Simulation summary

DD-r2SCANH with spin-orbit coupling predicts that BaLaGaO4 in P212121, No. 19 has an offset of the lowest direct gap above the band gap computed with DD-r²SCANH of 0.01 eV. DD-r2SCANH with spin-orbit coupling gives Cd5TeS4 in I-4m2, No. 119 an offset of the lowest direct gap above the band gap computed with DD-r²SCANH of 0.00 eV. DD-r2SCANH with spin-orbit coupling gives SbO(PO4) in C2/c, No. 15 an offset of the lowest direct gap above the band gap computed with DD-r²SCANH of 0.00 eV. DD-r2SCANH predicts that SrEr2O4 in Pnma, No. 62 (remark: 4f levels left out) has an offset of the lowest direct gap above the band gap computed with DD-r²SCANH of 0.00 eV. DD-r2SCANH predicts that KLiF2 in P4/nmm, No. 129 has an offset of the lowest direct gap above the band gap computed with DD-r²SCANH of 0.24 eV. DD-r2SCANH gives Nd3IO7 in C2221, No. 20 (remark: 4f levels left out) an offset of the lowest direct gap above the band gap computed with DD-r²SCANH of 0.06 eV. DD-r2SCANH with spin-orbit coupling gives TlLuS2 in R-3m, No. 166 an offset of the lowest direct gap above the band gap computed with DD-r²SCANH of 1.54 eV. DD-r2SCANH with spin-orbit coupling gives LaGaSe2 in Pm, No. 6 an offset of the lowest direct gap above the band gap computed with DD-r²SCANH of 0.71 eV. DD-r2SCANH with spin-orbit coupling gives SnTeS in P21/c, No. 14 an offset of the lowest direct gap above the band gap computed with DD-r²SCANH of 0.00 eV. DD-r2SCANH with spin-orbit coupling gives barium tetragermanate-type BaSi4O9 in P321, No. 150 an offset of the lowest direct gap above the band gap computed with DD-r²SCANH of 0.00 eV. DD-r2SCANH with spin-orbit coupling gives BaZn2O3 in Immm, No. 71 an offset of the lowest direct gap above the band gap computed with DD-r²SCANH of 0.55 eV. DD-r2SCANH predicts that triclinic CaSi2O5 has an offset of the lowest direct gap above the band gap computed with DD-r²SCANH of 0.25 eV.